Computed values

BEEF-vdW, on RPBE's structures gives Au2PbSb(10-10) surface in P-6m2, hexagonal a COOH adsorption energy (BEEF-vdW) of -0.22 eV, a ΔE(*COOH) − ΔE(*HCOO) from DFT with BEEF-vdW of 0.69 eV and a HCOO adsorption energy (BEEF-vdW) of -0.91 eV. r2SCAN predicts that Zr3CuO in Cmcm has a ΔH_f of -1.28 eV atom⁻¹.